{"compound": "aluminium nitride (AlN)", "system": "defect pair of Zr replacing Al and O replacing N, charge -1, Cs symmetry, atom: the defect's O, with 3 Al and 1 Zr as neighbours", "method": "DFT (r2SCAN)", "highest local vibrational mode (LVM) frequency with only this atom allowed to move [cm-1]": 719, "Einstein wavenumber along the intermediate principal axis (all other atoms fixed) [cm-1]": 580, "Einstein wavenumber along the softest principal axis (all other atoms fixed) [cm-1]": 450}
{"compound": "β-gallia", "system": "defect pair of F replacing O and Be replacing Ga, charge +1, at a 4-fold site of Ga and a 3-fold site of O, C1 symmetry, atom: the defect's Be, with 3 O and 1 F as neighbours", "method": "DFT (r2SCAN)", "remark": "a nearby empty level may soften the modes too much", "highest local vibrational mode (LVM) frequency with only this atom allowed to move [cm-1]": 728, "Einstein wavenumber along the intermediate principal axis (all other atoms fixed) [cm-1]": 579, "Einstein wavenumber along the softest principal axis (all other atoms fixed) [cm-1]": 413}